Calculated properties

1. NaUO3 in Pnma, (101) surface: r²SCAN (remark: may be polar) E_surf 1.1 J m⁻²
2. CoFe8 (100) surface in I4/mmm, #139: r²SCAN E_surf 2.5 J m⁻²
3. Ir6Mg2B (331) surface in Fm-3m, #225: r²SCAN E_surf 2.3 J m⁻²
4. ZnPd7 (111) surface in Fm-3m, #225: r²SCAN E_surf 1.5 J m⁻²
5. dicesium trisulfide (Cs2S3) in Cmc21, #36, (111) surface plane: r²SCAN E_surf 0.2 J m⁻²
6. Au3BaSb (100) surface in Cmcm, #63: r²SCAN (remark: perhaps lowered by a distortion) E_surf 0.6 J m⁻²
7. chalcopyrite zinc tin phosphide (213) surface: r²SCAN (remark: may be polar) E_surf 1.0 J m⁻²
8. Hf15SiO32 (011) surface in P1, #1: r²SCAN+rVV10 E_surf 1.5 J m⁻²